Calculated properties

Crystal & Space group & Method & Formation energy [eV atom⁻¹] & lab value \\
\hline
Pt3Pd3Ti2 & P63/mmc, no. 194 & PBEsol & -0.80 & - \\
LiBF4 (lithium tetrafluoroborate) & Pmn21, no. 31 & PBEsol & -2.97 & LiBF4 (P3121): formation enthalpy = -1838.4 kJ/mol (298 K) \\
HgPd5Sb & P4/mmm, no. 123 & r2SCAN & -0.32 & - \\
SnPb3BaS5 & R3m, no. 160 & r2SCAN+rVV10 & -0.95 & - \\